Computed values

DFT-LDA run on HfOS (P213), (001) surface, 5.6 Å film finished: valence band maximum below the vacuum level = 6.06 eV
HSE run on α-HgS, (10-10) facet, 4.8 Å film (remark: doubtful: a label or description may not fit the structure that was computed) finished: valence band maximum below the vacuum level = 6.55 eV [measured: HgS (phase not stated): ionisation energy = 5.9 eV (photoelectric threshold)]